First-principles data

ωB97X-D3(BJ) run on gas-phase reaction NiCl2 + CH3CH(CH3)OH → Ni(CH3CH(CH3)O)Cl + HCl finished: Ni-O bond length in the first product (bond formed by the reaction) = 1.70 Å, Mayer bond order of the new Ni-O bond in the first product = 1.09, Ni Hirshfeld charge (first product) = 0.39 e, length of the new hydrogen–chlorine bond in the second reaction product = 1.28 Å, Mayer bond order of the new H-Cl bond in the second product = 0.99
ωB97X-D3(BJ) run on reactant complex of the gas-phase ligand exchange Ni(acac)2 + Al(CH3)3 → Ni(acac)(CH3) + Al(acac)(CH3)2, triplet; acac: acetylacetonate finished: nickel–oxygen distance for the bond that the reaction cleaves = 2.00 Å, Mayer bond order of the reaction's scissile Ni–O bond = 0.69, aluminum–carbon distance for the bond that the reaction cleaves = 2.01 Å, Mayer bond order of the reaction's scissile Al–C bond = 0.90, distance between the Ni and C atoms that become bonded in the reaction = 2.54 Å, Mayer bond order (MBO) of the Ni–C bond created during the reaction = 0.21
ωB97X-D3(BJ) run on product complex of the gas-phase ligand exchange Ni(acac)2 + AlH(CH3)2 → NiH(acac) + Al(acac)(CH3)2, triplet; acac: acetylacetonate finished: nickel–oxygen distance for the bond that the reaction cleaves = 2.04 Å, Mayer bond order of the reaction's scissile Ni–O bond = 0.55, aluminum–hydrogen distance for the bond that the reaction cleaves = 3.57 Å, Mayer bond order of the reaction's scissile Al–H bond = 0.00, distance between the Ni and H atoms that become bonded in the reaction = 1.56 Å, Mayer bond order (MBO) of the Ni–H bond created during the reaction = 0.90